First-principles data

With r²SCAN+rVV10 shifted to the HSE06 gap, we obtain for orthorhombic RbCuCdS₂ (space group Cmme) a long-wavelength refractive index of 2.16, an electronic dielectric constant of 4.67, a 589 nm refractive index of 2.26, a birefringence in the long-wavelength limit of 0.023, a Δn at 589 nm of 0.035 and an Abbe number Vd of 16.

Calculations on cubic Cs₄CaMn₃Cl₁₂ (space group Im3̄m) with r²SCAN+U+rVV10 shifted to the HSE06 gap yield a long-wavelength refractive index of 1.75, an electronic dielectric constant of 3.06, a 589 nm refractive index of 1.78, an Abbe number Vd of 42, an absorption threshold for vertical transitions at α = 1 μm⁻¹ of 5.76 eV and a computed absorption threshold measured from the band-gap energy of 0.23 eV.